Formula; Space group; System; Functional; Remark; Result
V (vanadium); -; (111)-oriented film, about 8 Å thick, with Ta for the outermost V; PBEsol; -; calculated band gap 0.0 eV
LaNiSb2; P4/nmm, #129; Al replacing Ni, 12.5% Al; r²SCAN; -; density of states within about 0.4 eV of the Fermi level 0.539 states/eV per atom
TaSn2; P3112, #151; Al replacing Sn, 1 in 18; r²SCAN; -; "lattice constant a 5.341 Å; lattice constant c 7.389 Å; mean distance from the doped site to its 10 nearest neighbours 2.963 Å; change in volume per atom -1.284 %"
IrRuO4; P21/c, #14; -; MACE-MPA-0 (machine-learned potential); -; formation energy -1.0 eV per atom
Sr2CaAu; Pnma; (010) surface, 10.3 Å film; MS-PBEl; -; work function 2.5 eV
CdHg4Se2Te3; R3m, #160; -; PBEsol; -; lowest optical phonon at the zone centre (negative if imaginary) 15.84 cm⁻¹
Hf3CoGe2; Pnma, #62; -; PBEsol; -; elastic Debye temperature 314.5 K
Pt9AlSn2; P4/mmm, #123; neutral Pt vacancy defect (site 3 of 4), 24-atom cell; HISS; -; density of states within about 0.4 eV of the Fermi level 0.335 states/eV per atom
Ni6SnTeSe; I4mm, #107; -; MACE-MPA-0 (machine-learned potential); -; lowest optical phonon at the zone centre (negative if imaginary) 65.01 cm⁻¹
ZrSnS3Se; Pmn21, #31; -; rVV10; -; calculated gap between filled and empty levels 0.000 eV
Hf3Zr2TiAg6; Cmm2; -; LDA; -; formation energy -0.1 eV per atom
Ca2Au3InAl4; P-4m2, #115; Hg replacing In, 1 in 4; rVV10; doubtful: it includes the strain energy of another functional's geometry; substitution energy 0.1 eV
CaTaN2; R-3m; -; PET-MAD-S 1.6 (machine-learned potential); -; lowest optical phonon at the zone centre (negative if imaginary) 171.6 cm⁻¹
Ba2RhAgN; P4/mmm, #123; Mn replacing Ag, 1 in 6; r²SCAN; -; "lattice constant a 5.781 Å; lattice constant c 3.800 Å; mean distance from the doped site to its 8 nearest neighbours 3.499 Å; change in volume per atom 0.338 %"
ScHf4Zn5; P4/mmm, #123; (1 0 1) surface, 9.6 Å film; r2SCAN+SOC; -; work function 3.9 eV
MgCuAs; P63mc, #186; (10-10) surface, 7.1 Å film; BEEF-vdW; -; electron affinity 4.4 eV
Ag2In2SO3; Pm; -; BEEF-vdW; -; calculated gap between filled and empty levels 0.000 eV
TaWS2Se2; Cm, #8; 2D slab, 3 layers; HSE06+D3(BJ); doubtful; work function 6.0 eV
AuCu3-type uranium trialuminide; -; neutral U interstitial, 32-atom cell, U-rich; SevenNet-l3i5 (machine-learned potential); -; formation energy 0.1 eV
NbIr; -; (101)-oriented film, about 9 Å thick; vdW-DF2; -; work function 4.3 eV
Y2ScN3; P-3m1; (11-20) surface, 10.0 Å film; PET-MAD-S 1.6 (machine-learned potential); -; surface energy 2.3 J/m²
In3Cu2Co2Sb3; P3m1; -; r2SCAN-L; -; density of states within about 0.4 eV of the Fermi level 0.474 states/eV per atom
L12 VCo3; -; -; r²SCAN; -; density of states within about 0.4 eV of the Fermi level 0.814 states/eV per atom
ZrNiZn3; P-1, #2; Cd replacing Zn (6-fold site), 1 in 18; r²SCAN; -; "lattice constant a 4.012 Å; lattice constant b 6.020 Å; lattice constant c 6.427 Å; mean distance from the doped site to its 6 nearest neighbours 2.663 Å; change in volume per atom 1.651 %"